Simulation summary

r²SCAN run on diffusion of the pair of substitutional S and a vacancy on Al sites along the coincidence interface of Al3Sc(111) with N-terminated wurtzite AlN(000-1), 4:13 coincidence cell, rotation angle 13.9°, AlN strained by 3.2% and 3.2% (remark: this method missed its lab check; an idealized interface) finished: energy of the defect at the boundary minus that of the same defect in bulk Al3Sc = -2.54 eV